Calculated properties

NaMoO3F (P21/m), (010)-oriented surface, d_slab = 3.7 Å; MS2; electron affinity χ: 4.18 eV
gamma-palladium dichloride, two-dimensional crystal, 4-layer slab; rev-vdW-DF2; electron affinity χ: 5.96 eV
ordered GaTe0.5Se0.5 (Pnma), two-dimensional crystal, 2-layer slab; HSE06+D3; electron affinity χ: 3.71 eV
SnGe2 (I-4m2), (100) surface, 4.2 Å film, hydrogen-capped; HSE12+SOC (remark: doubtful: this k-mesh is coarse for a metal); electron affinity χ: 3.25 eV
Sr2CoReO6 (strontium cobalt rhenium oxide) (P21/c), (010)-oriented surface, d_slab = 5.5 Å; hybrid DFT (HSE06) (remark: not the ground state; doubtful); electron affinity χ: 2.95 eV
ScBiSb2Se6, neutral Se-site vacancy (VSe) (site 6 of 6) in a sheet, supercell size: 20 atoms; r²SCAN+rVV10 (remark: doubtful); electron affinity χ: 4.38 eV
Na2UI6 (R-3), sheet, 1 layer; rVV10; electron affinity χ: 5.12 eV
ordered InTe0.5Se0.5 (Cm), two-dimensional crystal, 4-layer slab; HISS (remark: doubtful); electron affinity χ: 4.06 eV
ordered Mg0.5Cd0.5Se (Cm), (010)-oriented surface, d_slab = 10.6 Å; DFT (LDA); electron affinity χ: 4.21 eV
CaMgGe (calcium magnesium germanide) (P4/nmm), (001)-oriented surface, d_slab = 14.6 Å; hybrid DFT (HSE06); electron affinity χ: 1.71 eV
copper(II) molybdate-III, (001)-oriented surface, d_slab = 17.4 Å; DFT (r2SCAN) (remark: not the ground state); electron affinity χ: 6.22 eV
alpha-cesium perrhenate (I41/amd), (001)-oriented surface, d_slab = 7.3 Å; DFT (r2SCAN); electron affinity χ: 2.94 eV